hexagonal AcPd2Ga3 intermetallic (P6/mmm, No. 191)
functional: DFT-r2SCAN
crystal density: 9.37 g/cm³
energy relative to competing phases: 37 meV per atom
cohesive energy: 4.12 eV per atom
total DOS at the Fermi energy: 0.39 per eV per atom

HfO2: polar orthorhombic HfO2 with 1 La and 1 Zr added, and 2 Hf and 1 O removed, in charge state −2, structure c15a30
functional: PBEsol
energy change from the start: -0.15 eV